Computed values

CaFeSi2O6 (C2/c, no. 15), no spin
functional: LAK
remark: doubtful: it includes the strain energy of another functional's geometry
energy relative to the ferromagnetically initialized state: 1170 meV per Fe atom

Fe6In2SnSb (P-6m2, no. 187), no spin
functional: optB88-vdW
remark: doubtful: it includes the strain energy of another functional's geometry
energy relative to the ferromagnetically initialized state: 443.2 meV per Fe atom

iron(III) antimonate (FeSbO4) (I41md, no. 109), no spin
functional: mBEEF
remark: doubtful: it includes the strain energy of another functional's geometry
energy relative to the ferromagnetically initialized state: 303.0 meV per Fe atom

Cs2RbFeF6 (I4/m), spins alternating (101) planes
functional: DFT (r2SCAN)
remark: doubtful: it includes the strain energy of another functional's geometry
energy relative to the ferromagnetically initialized state: 0.10 meV per Fe atom

BaLaFeSnO6 (Pc), no spin
functional: DFT (PBEsol)
energy relative to the ferromagnetically initialized state: 871.3 meV per Fe atom

iron distannide (FeSn2) (Fddd, no. 70), spins alternating (010) planes
functional: OFR2
remark: doubtful: it includes the strain energy of another functional's geometry
energy relative to the ferromagnetically initialized state: 118.8 meV per Fe atom

Fe2ZnAl (I4/mmm, no. 139), no spin
functional: hybrid DFT (HSE06)
remark: doubtful: it includes the strain energy of another functional's geometry
energy relative to the ferromagnetically initialized state: 1762 meV per Fe atom

Fe2InGa3Se8 (C2, no. 5), no spin
functional: MS-PBEl
remark: doubtful: it includes the strain energy of another functional's geometry
energy relative to the ferromagnetically initialized state: 1647 meV per Fe atom